When Rb2AuAs (Cmcm) is calculated with r2SCAN+rVV10 (remark: without LO-TO splitting), the highest-frequency Γ mode without LO–TO splitting is 209 cm^-1. We ran r2SCAN+U on RhCuO2 (P6_3/mmc) and found that its heat of formation is -0.88 eV/atom. When Ba3BiN4 (Immm) (start: r²SCAN) is calculated with G0W0 from r2SCAN, the quasiparticle renormalization factor Z at E_F from G₀W₀ on top of r²SCAN is 0.57, the quasiparticle band narrowing at the Fermi energy (G₀W₀ on top of r²SCAN) is 1 % and the r2SCAN+G0W0 occupied QP bandwidth is 2.16 eV. When Gd2Si3O9 (P6_3/mcm) is calculated with DFT-r2SCAN (remark: without LO-TO splitting), the highest-frequency Γ mode without LO–TO splitting is 1077 cm^-1. We ran perturbation theory (r2SCAN) on In6CdAs4Se4 (F-43m) (temperature: 600, bands: hse06, carriers: holes, doping: 19) and found that its AMSET input high-frequency relative permittivity is 10.1. We ran DFT-r2SCAN on RuMoSi (Pnma) and found that its V/N is 13.9 Å³/atom. When ordered Mg0.5Hg0.5In (P4/mmm) is calculated with r2SCAN+rVV10, the bulk modulus B is 49 GPa. We ran DFT-r2SCAN on Sc6Fe17Ga6As (Fm-3m) and found that its calculated band gap is 0.00 eV. When Mg3K6As4S16 (I-43d) is calculated with DFT-HSE06, the calculated minimum direct band gap is 3.14 eV, the ρ_calc is 2.40 g cm⁻³ and the decomposition energy (negative if stable) is 8 meV per atom. When Al6Ni5O14 (P-1) is calculated with DFT-r2SCAN, the largest site-resolved magnetic moment is 1.63 μ_B, the saturation magnetic polarisation J_s is 0.00 T and the energy advantage of parallel spin alignment over the best alternative arrangement is -51 meV per magnetic atom. When Hg6TeO6F6 (R-3) is calculated with DFT-r2SCAN, the shear modulus of elasticity is 24 GPa and the Young's modulus E is 68 GPa. We ran r2SCAN+rVV10 on the (010) face of Ba3Ge (Cmcm) and found that its electron work function is 2.68 eV.